HSE06 hybrid DFT gives the (10-11) surface plane of HgAs2 [P-3m1, no. 164] (11.1 Å thick) (remark: doubtful: it includes the strain energy of another functional's geometry) a surface energy per unit area of 0.26 J m⁻².

EAM (force field) predicts that the (110) surface plane of W3Fe [Fm-3m, no. 225] (4.4 Å thick) has a surface energy per unit area of 2.45 J m⁻².

TM predicts that the (001) surface plane of orthorhombic perovskite OsNaO3 (10.6 Å thick) (remark: doubtful: it includes the strain energy of another functional's geometry) has a surface energy per unit area of 1.34 J m⁻².

r2SCAN meta-GGA gives the (100) surface plane of IrUSi3 [I4mm, no. 107] (8.2 Å thick) a surface energy per unit area of 1.43 J m⁻².